First-principles data

Formula  Case  Functional  Remark  Result
amorphous In-Ga-Zn-O (In:Ga:Zn = 3:1:2)  In atom (bonded to 4 O; 3.80 Å from the defect) at an O vacancy with one H 2.1 Å away (charge -1; as H on metal; the missing O was bonded to 3 In; the metals nearest to the vacant site are In at 1.8 Å, In at 2.1 Å, In at 2.5 Å, In at 3.7 Å and In at 3.7 Å)  HSE06 on r²SCAN geometries  such values missed their lab check, which had only other elements; a learned potential made the glass; the structure isn't a minimum in HSE06; it may ionize in a larger cell; metals trap two of the electrons, and in HSE06 such forms are almost never as stable as charge +1  ¹¹⁵In quadrupolar coupling constant C_Q 240 MHz
amorphous In-Zn-O with In:Zn = 5:1  In atom (bonded to 5 O; 2.57 Å from the defect) at an O vacancy (charge +2; the missing O was bonded to 3 In and 1 Zn; nearest metals Zn at 2.1 Å, In at 2.4 Å, In at 2.5 Å, In at 2.6 Å and In at 3.1 Å)  HSE06 on r²SCAN geometries  such values missed their lab check, which had only other elements; a learned potential made the glass; the sign means little, as η is near 1  ¹¹⁵In quadrupolar coupling constant C_Q 177 MHz
amorphous In-Zn-O with In:Zn = 2:1  In atom (bonded to 5 O; 2.67 Å from the defect) at an O vacancy (charge 0; the missing O was bonded to 3 In and 1 Zn; nearest metals In at 1.7 Å, In at 2.2 Å, Zn at 2.3 Å, In at 2.7 Å and Zn at 3.4 Å)  LAK on r²SCAN geometries  such values missed their lab check, which had only other elements; a learned potential made the glass; it may ionize in a larger cell  ¹¹⁵In quadrupolar coupling constant C_Q 211 MHz
amorphous In-Ga-Zn oxide (In:Ga:Zn = 5:1:6)  In atom (bonded to 6 O; 3.55 Å from the defect) at an O vacancy with one H 2.0 Å away (charge -1; as H on metal; the missing O was bonded to 1 In, 1 Ga and 1 Zn; the metals nearest to the vacant site are Zn at 1.6 Å, Ga at 1.7 Å, In at 2.3 Å, Zn at 3.4 Å and In at 3.4 Å)  HSE06 on r²SCAN geometries  such values missed their lab check, which had only other elements; a learned potential made the glass; it may ionize in a larger cell; metals trap two of the electrons, and in HSE06 such forms are almost never as stable as charge +1  ¹¹⁵In quadrupolar coupling constant C_Q -319 MHz
amorphous In-Ga oxide (In:Ga = 2:1)  In atom (neighbours O at 2.06, 2.07, 2.29 and 2.39 Å; H at 1.72 Å; nearest metal In at 3.17 Å; 1.72 Å from the defect) at an O vacancy holding two H (charge 0; as two H on metals; the missing O was bonded to 2 In and 1 Ga; nearest metals Ga at 1.9 Å, In at 2.0 Å, In at 2.1 Å, In at 3.4 Å and In at 3.8 Å)  LAK on r²SCAN geometries  such values missed their lab check, which had only other elements; a learned potential made the glass; the structure isn't a minimum in HSE06; includes a lasting rearrangement of the glass  ¹¹⁵In quadrupolar coupling constant C_Q -416 MHz; EFG tensor asymmetry 0.70
amorphous In-Zn-O with In:Zn = 1:2  In atom (with a share of the trapped electrons; neighbours O at 2.14, 2.22, 2.24 and 2.46 Å; nearest metal Zn at 2.69 Å; 2.37 Å from the defect) at an O vacancy (charge 0; the missing O was bonded to 1 In and 3 Zn; nearest metals Zn at 1.7 Å, In at 2.4 Å, Zn at 2.4 Å, Zn at 2.7 Å and Zn at 3.0 Å)  HSE06 on r²SCAN geometries  such values missed their lab check, which had only other elements; a learned potential made the glass  ¹¹⁵In quadrupolar coupling constant C_Q -347 MHz; EFG tensor asymmetry 0.29
amorphous In-Ga-O with In:Ga = 1:1  In atom (neighbours O at 2.05, 2.08, 2.16, 2.26 and 2.35 Å; nearest metal In at 3.18 Å; 2.38 Å from the defect) at an O vacancy (charge +2; the missing O was bonded to 2 In and 1 Ga; nearest metals In at 2.3 Å, In at 2.4 Å, Ga at 3.3 Å, In at 3.4 Å and In at 3.6 Å)  HSE06 on r²SCAN geometries  such values missed their lab check, which had only other elements; a learned potential made the glass; the sign means little, as η is near 1  ¹¹⁵In quadrupolar coupling constant C_Q -263 MHz; EFG tensor asymmetry 0.89
amorphous In-Ga-Zn-O (In:Ga:Zn = 3:2:1)  In atom (bonded to 5 O; 3.53 Å from the defect) at an O vacancy (charge +2; the missing O was bonded to 1 In and 2 Ga; nearest metals Ga at 1.7 Å, In at 2.4 Å, Ga at 2.9 Å, Ga at 3.0 Å and In at 3.4 Å)  DFT (r2SCAN)  such values missed their lab check, which had only other elements; a learned potential made the glass; includes a lasting rearrangement of the glass  ¹¹⁵In quadrupolar coupling constant C_Q -318 MHz; EFG tensor asymmetry 0.13
glassy In$_{2}$O$_{3}$  In atom (bonded to 5 O; 3.35 Å from the defect) at interstitial H (charge -1; as H on metal; nearest metals In at 1.9 Å, In at 2.0 Å, In at 2.8 Å, In at 3.3 Å and In at 3.6 Å)  DFT (r2SCAN)  such values missed their lab check, which had only other elements; a learned potential made the glass; usually not the lowest form at this charge  ¹¹⁵In quadrupolar coupling constant C_Q -254 MHz; EFG tensor asymmetry 0.56
amorphous In-Ga oxide (In:Ga = 1:2)  In atom (bonded to 6 O; 2.71 Å from the defect) at interstitial H (charge -1; as a hydroxyl; nearest metals Ga at 2.5 Å, In at 2.7 Å, Ga at 2.8 Å, Ga at 3.0 Å and In at 3.1 Å)  HSE06 on r²SCAN geometries  such values missed their lab check, which had only other elements; a learned potential made the glass; metals trap two of the electrons, and in HSE06 such forms are almost never as stable as charge +1  ¹¹⁵In quadrupolar coupling constant C_Q -118 MHz
amorphous In-Ga-Zn oxide (In:Ga:Zn = 10:1:1)  In atom (bonded to 5 O; 3.78 Å from the defect) at an O vacancy (charge 0; the missing O was bonded to 4 In; nearest metals In at 1.5 Å, In at 1.9 Å, In at 2.4 Å, In at 2.6 Å and In at 3.7 Å)  LAK on r²SCAN geometries  such values missed their lab check, which had only other elements; a learned potential made the glass; includes a lasting rearrangement of the glass  ¹¹⁵In quadrupolar coupling constant C_Q 150 MHz
amorphous In-Zn-O with In:Zn = 1:5  In atom (bonded to 5 O; 3.19 Å from the defect) at interstitial H (charge +1; as a hydroxyl; nearest metals Zn at 2.4 Å, Zn at 2.6 Å, Zn at 2.6 Å, Zn at 2.8 Å and Zn at 2.9 Å)  LAK on r²SCAN geometries  such values missed their lab check, which had only other elements; a learned potential made the glass; includes a lasting rearrangement of the glass  ¹¹⁵In quadrupolar coupling constant C_Q -163 MHz
amorphous In-Ga-Zn-O (In:Ga:Zn = 3:1:1)  In atom (bonded to 6 O at 2.11 to 2.41 Å), defect-free, melt-quenched sample 7  LAK on r²SCAN geometries  such values missed their lab check, which had only other elements; a learned potential made the glass  ¹¹⁵In quadrupolar coupling constant C_Q -198 MHz
amorphous In-Ga-Zn oxide (In:Ga:Zn = 4:1:1)  In atom (bonded to 6 O; 3.28 Å from the defect) at interstitial H (charge +1; as a hydroxyl; nearest metals In at 2.5 Å, In at 2.5 Å, In at 2.8 Å, In at 3.0 Å and In at 3.3 Å)  DFT (r2SCAN)  such values missed their lab check, which had only other elements; a learned potential made the glass  ¹¹⁵In quadrupolar coupling constant C_Q -241 MHz; EFG tensor asymmetry 0.86
amorphous In-Ga oxide (In:Ga = 3:1)  In atom (bonded to 5 O; to 6 O without the defect; 2.63 Å from the defect) at an O vacancy holding one H (charge +1; as H on metal; the missing O was bonded to 3 In and 1 Ga; nearest metals In at 2.1 Å, In at 2.1 Å, Ga at 2.4 Å, In at 2.6 Å and In at 3.6 Å)  HSE06 on r²SCAN geometries  such values missed their lab check, which had only other elements; a learned potential made the glass; the sign means little, as η is near 1  ¹¹⁵In quadrupolar coupling constant C_Q 229 MHz
amorphous In-Ga-Zn-O (In:Ga:Zn = 5:1:3)  In atom (bonded to 6 O at 2.13 to 2.37 Å), defect-free, melt-quenched sample 6  LAK on r²SCAN geometries  such values missed their lab check, which had only other elements; a learned potential made the glass; the sign means little, as η is near 1  ¹¹⁵In quadrupolar coupling constant C_Q 97 MHz